Computed values

r²SCAN+D3(BJ) run on Ag₂Ba₂O₂S₂Zn [I4/mmm] finished: lowest optical phonon at the zone centre (negative if imaginary) = 48.10 cm⁻¹, mean electronic relative permittivity = 5.964, long-wavelength refractive index (mean over directions) = 2.442
MACE-MPA-0 (machine-learned potential) run on AgMnTe₄Ti [Imma] finished: lowest optical phonon at the zone centre (negative if imaginary) = 20.34 cm⁻¹
PET-OMat-S (machine-learned potential) run on FeCoNi [Pnma] finished: lowest optical phonon at the zone centre (negative if imaginary) = 121.7 cm⁻¹
SevenNet-0 (machine-learned potential) run on Ga2Si2O7 [C2/m] finished: lowest optical phonon at the zone centre (negative if imaginary) = 79.90 cm⁻¹
EAM (force field) run on CoFe₃Ni₂Pt₂ [Pmmm] finished: lowest optical phonon at the zone centre (negative if imaginary) = 89.69 cm⁻¹
PET-OMAD-S (machine-learned potential) run on Be₃Se₄Te₂Zn₃ [P3m1] finished: lowest optical phonon at the zone centre (negative if imaginary) = 32.63 cm⁻¹
CHGNet 0.3.0 (machine-learned potential) run on CuMg₂ [Fm3̄m], in the unit cell of Mg₂Ni finished: lowest optical phonon at the zone centre (negative if imaginary) = 175.3 cm⁻¹
SevenNet-0 (machine-learned potential) run on Y3PdNiCuIn3 [P-6] finished: lowest optical phonon at the zone centre (negative if imaginary) = 56.55 cm⁻¹
GGA-PBEsol run on AsLa₄Se₇ [P4̄m2] finished: lowest optical phonon at the zone centre (negative if imaginary) = 39.82 cm⁻¹
MACE-MPA-0 (machine-learned potential) run on TlPrS2 [R-3m] finished: lowest optical phonon at the zone centre (negative if imaginary) = 39.04 cm⁻¹
GGA-PBEsol run on F₈GaNb [Cmmm] finished: lowest optical phonon at the zone centre (negative if imaginary) = 35.92 cm⁻¹, mean electronic relative permittivity = 2.543, long-wavelength refractive index (mean over directions) = 1.595
HSE run on Br₆CaCr [R3̄] finished: lowest optical phonon at the zone centre (negative if imaginary) = 43.61 cm⁻¹
BEEF-vdW run on Co₂GaGe [Fm3̄m] finished: lowest optical phonon at the zone centre (negative if imaginary) = 182.5 cm⁻¹
GGA-PBEsol run on NaMgSb [P4/nmm], +1% uniaxial strain along [110] finished: lowest optical phonon at the zone centre (negative if imaginary) = 73.43 cm⁻¹
rVV10 run on C₆H₁₆Al₂Cl₄N₂ [P1̄], under 1 GPa finished: lowest optical phonon at the zone centre (negative if imaginary) = 55.94 cm⁻¹
PET-OMat-S (machine-learned potential) run on Al₃AuPr [I4mm] finished: lowest optical phonon at the zone centre (negative if imaginary) = 74.60 cm⁻¹
PET-OMAD-S (machine-learned potential) run on ordered Rb₂K₀.₅Na₀.₅As [P6̄m2] finished: lowest optical phonon at the zone centre (negative if imaginary) = 43.92 cm⁻¹
GGA-PBEsol run on BeCdSeTe [R3m] finished: lowest optical phonon at the zone centre (negative if imaginary) = 46.11 cm⁻¹
PET-OMat-S (machine-learned potential) run on Cr₃N₆NbZr₂ [P3m1] finished: lowest optical phonon at the zone centre (negative if imaginary) = 75.03 cm⁻¹
HSE run on AlCuFeTi [F4̄3m] finished: lowest optical phonon at the zone centre (negative if imaginary) = 187.5 cm⁻¹
GGA-PBEsol run on Ag2HgSnSTe3 [Cc] finished: lowest optical phonon at the zone centre (negative if imaginary) = 19.23 cm⁻¹
GGA-PBEsol run on SrTeWO6 [P3] finished: lowest optical phonon at the zone centre (negative if imaginary) = 88.71 cm⁻¹, mean electronic relative permittivity = 4.575, long-wavelength refractive index (mean over directions) = 2.139, birefringence (extraordinary less ordinary index) = -0.520
PET-MAD-S 1.6+D3(BJ) (machine-learned potential) run on C₅₂H₄₆O₄ [P1̄], under 2 GPa finished: lowest optical phonon at the zone centre (negative if imaginary) = 39.93 cm⁻¹
r²SCAN run on ordered AlP₀.₇₅As₀.₂₅ [R3m] finished: lowest optical phonon at the zone centre (negative if imaginary) = 74.59 cm⁻¹, mean electronic relative permittivity = 7.532, long-wavelength refractive index (mean over directions) = 2.744, birefringence (extraordinary less ordinary index) = 0.001